First-principles data

With r2SCAN+rVV10, we obtain for LaSbTe [P4/nmm, tetragonal] an interband ε_2 at 3 eV of 10 and an interband ε_2 at 5 eV of 11.
Calculations on C4H5CdN3O6 [P21/c, monoclinic] with r2SCAN with spin–orbit coupling yield a spin splitting of the valence band of 0.00 meV, a coefficient α of the SOC-induced valence-band spin splitting of 0.00 eV Å, a spin splitting of the conduction band of 0.00 meV and a conduction-band spin-splitting constant α of 0.00 eV Å.
Calculations on CsCuNpTe3 [Cmcm] with r2SCAN+rVV10 yield an unsigned on-site spin magnetic moment (Np, w/ SOC) of 3.14 Bohr magnetons.
With r2SCAN+rVV10, we obtain for K2PtBr4 [P4/mmm] a DOS effective mass m_d* of the conduction band of 1.0 m0, a CB effective density of states at room temperature of 2.5e+19 cm⁻³, a gap to the next-higher conduction band of 3.71 eV, an effective mass of holes of 4.0 m0, a hole density-of-states effective mass of 6.9 m0 and a VB effective density of states at room temperature of 4.6e+20 cm⁻³.
Calculations on Zr6ON5 [C2/m] with r2SCAN (remark: metallic, and in good metals electrons carry most of the heat) yield a Pugh's ductility index (B/G) of 1.81, a longitudinal sound velocity v_L of 7.71 km s⁻¹, a speed of sound (transverse waves) of 4.34 km s⁻¹, an average speed of sound of 4.83 km s⁻¹, a T_Debye of 627 K and a minimal lattice thermal conductivity (k_min) of 1.7 W m-1 K-1.
Calculations on C12H8O4Pb [C2/c, monoclinic] with r2SCAN+rVV10 yield an average volume per atom of 10.3 Å³/atom.
Calculations on ScNiRhGa [F-43m] with r2SCAN yield a net magnetic moment μ of 0.16 μB per atom.
With r2SCAN, we obtain for GaPtPdTi [I-4m2, tetragonal] a 3d orbital population per Ti atom (occupied states) of 2.8, a centroid of the occupied Ti 3d PDOS (E_F = 0) of -2.53 eV, a 4d orbital population per Pd atom (occupied states) of 9.2, a centroid of the occupied Pd 4d PDOS (E_F = 0) of -3.99 eV, a 5d orbital population per Pt atom (occupied states) of 8.9 and a centroid of the occupied Pt 5d PDOS (E_F = 0) of -4.24 eV.
With r2SCAN, we obtain for CaOs2P2 [I4/mmm] a mean atoms-in-molecules (AIM) charge on Ca of 1.41 e, a mean atoms-in-molecules (AIM) charge on Os of -0.37 e and a mean atoms-in-molecules (AIM) charge on P of -0.34 e.
Calculations on C26H20N2O8 [P-1, triclinic] with r2SCAN+rVV10 yield a ⟨V_Bader⟩(C) of 9.5 Å^3, a ⟨V_Bader⟩(H) of 5.2 Å^3, a ⟨V_Bader⟩(O) of 17.2 Å^3 and a ⟨V_Bader⟩(N) of 13.9 Å^3.
With r2SCAN, we obtain for CoRh6Ga [C2/m] a ρλ along the worst axis of 20.9 ×10⁻¹⁶ Ω m².
Calculations on NH4LuP2O7 [P21/c, monoclinic] with r2SCAN yield a m_h* (∥ b) of 14 m0, a hole effective mass along a direction 3° from [101] of 15 m0 and a hole effective mass along a direction 10° from [10−1] of 35 m0.
Calculations on Sr2IO5 [C2, monoclinic] with r2SCAN yield a NN I–O separation of 1.83 Å and a NN Sr–O separation of 2.43 Å.
Calculations on TiLaO3Br [C2/m, monoclinic] with r2SCAN shifted to the HSE06 gap yield a zero-frequency electronic refractive index of 2.05, an ion-clamped dielectric constant of 4.22, a real part of the complex refractive index at 589 nm of 2.11, a Δn (long-wavelength limit) of 0.071, a double refraction for 589 nm light of 0.077 and an Abbe value of 27.
Calculations on HgSrBaAs2 [Cmc21, orthorhombic] with r2SCAN+rVV10 yield an absolute value of the nuclear quadrupole coupling constant of strontium of 15.6 MHz and a highest-frequency Sr NQR line of 2.54 MHz.
Calculations on Zr4Sc [Imma, orthorhombic] with r2SCAN yield an electric field gradient (EFG) V_zz at scandium nuclei of 1.44 ×10²¹ V/m², a η_Q(Sc) of 0.69, an absolute value of the nuclear quadrupole coupling constant of scandium of 7.67 MHz and a highest-frequency Sc NQR line of 1.56 MHz.
Calculations on SrPdGa2Ge [Imm2] with r2SCAN yield a 4s orbital population per Ge atom (occupied states) of 1.4, a centroid of the occupied Ge 4s PDOS (E_F = 0) of -8.85 eV, a 4p orbital population per Ge atom (occupied states) of 3.1 and a centroid of the occupied Ge 4p PDOS (E_F = 0) of -2.99 eV.
With r2SCAN+U, we obtain for Co3Se4O10Cl2 [C2/m, monoclinic] a slope of E_g versus pressure of -38.9 meV/GPa, a calculated dE_g/d ln V of 1.58 eV, a calculated dE_g^dir/d ln V of 0.65 eV, a volume scaling exponent of the magnetic moment of 0.03 and a bulk modulus of 40.6 GPa.
Calculations on IrRhNiZr [Pmmm, orthorhombic] with r2SCAN yield an interband ε_2 at 3 eV of 25 and an interband ε_2 at 5 eV of 10.
Calculations on ZnAu6Pt [I4/mmm, tetragonal] with r2SCAN yield a plasma energy ħω_p of 6.68 eV, a root-mean-square Fermi velocity of 9.37 ×10⁵ m/s, a ρ·λ of 11.2 ×10⁻¹⁶ Ω m², a smallest principal plasma frequency of 6.63 eV, a largest intraband plasma frequency of 6.78 eV and a product of bulk resistivity and mean free path (ρ_0λ) along the optimal axis of 10.7 ×10⁻¹⁶ Ω m².
Calculations on Zn2Y5Te2 [Cmcm, orthorhombic] with r2SCAN+rVV10 yield a partial DOS of Y 4d states at E_F per eV and Y atom of 1.00, a partial DOS of Zn 3d states at E_F per eV and Zn atom of 0.018, a partial DOS of Te 5s states at E_F per eV and Te atom of 0.011 and a partial DOS of Te 5p states at E_F per eV and Te atom of 0.046.
Calculations on RhFe3Sc2 [P63/mmc, hexagonal] with r2SCAN yield an electric field gradient (EFG) V_zz at scandium nuclei of -0.23 ×10²¹ V/m², a η_Q(Sc) of 0.00, an absolute value of the nuclear quadrupole coupling constant of scandium of 1.22 MHz, a highest-frequency Sc NQR line of 0.262 MHz, an electric field gradient (EFG) V_zz at iron nuclei of -5.44 ×10²¹ V/m² and a η_Q(Fe) of 0.30.
With r2SCAN, we obtain for AlNiP [F-43m, cubic] (remark: metallic, and in good metals electrons carry most of the heat) a κ_el at room temperature from the Wiedemann–Franz relation of 28 W m-1 K-1, a Pugh's ductility index (B/G) of 2.84, a longitudinal sound velocity v_L of 6.74 km s⁻¹, a speed of sound (transverse waves) of 3.30 km s⁻¹, an average speed of sound of 3.70 km s⁻¹, a T_Debye of 465 K and a minimal lattice thermal conductivity (k_min) of 1.3 W m-1 K-1.
With r2SCAN+U, we obtain for Mn2P4O13 [C2221, orthorhombic] a formation energy of -2.31 eV atom⁻¹.